DFT results

According to GGA-PBEsol, InGa2Al3Sb6 (space group Cm) has a cell length a of 7.594 Å, a unit-cell parameter b of 13.18 Å, a c-axis length of 7.599 Å, a mass per unit volume of 4.936 g/cm^3, a mean NN distance of 2.668 Å and an average distance from In to its 4 nearest neighbors of 2.794 Å.
According to GGA-PBE, Nb_Ti (next to 2 C and 4 N) in Ti2CN (space group P4/mmm) (1/16 substitution) has a cell length a of 3.040 Å, a c-axis length of 4.296 Å, an avg. dopant–NN distance (6 neighbors) of 2.180 Å and a change in average atomic volume of 0.814 %.